DFT results

crystal, symmetry, case, method, result, experiment
Pb2AsVO6, "Pmm2, #25", lattice fixed to that of Pb2AsTaO6, PBE, density of states within about 0.2 eV of the Fermi level 0.186 states/eV per atom; spin polarisation near the Fermi level 68.55 %; largest spin moment on one atom 0.188 μB, -
wurtzite CdSe, "P6_3mc, #186", -, PBE, lattice constant a 4.388 Å; lattice constant c 7.160 Å; density 5.325 g/cm³; mean distance to the nearest neighbour 2.685 Å, "a = 4.3, c = 7.002 Å (wurtzite), density 5.74 g/cm³ (300 K)"
Li6CS, "P-6m2, #187", -, MACE-MPA-0 (machine-learned potential), lowest optical phonon at the zone centre (negative if imaginary) 129.2 cm⁻¹, -
cinnabar HgTe, "P3_121, #152", pressurized to 1 GPa, HSE06, calculated band gap 0.79 eV, "HgTe (zincblende, F-43m) at ambient pressure: band gap 0.0 eV (298 K, zero-gap, direct)"